| compound | system | theory | remark | E$_{seg}$ relative to a substitutional site in bulk Si (negative if bound) [eV] |
|---|---|---|---|---|
| substitutional C in the Σ5 (210) symmetric tilt grain boundary about [001] in diamond-cubic Si | substituting on the most open Si site, charge 0, one solute atom per 0.99 nm² | r2SCAN meta-GGA | not checked against measurements | 0.27 |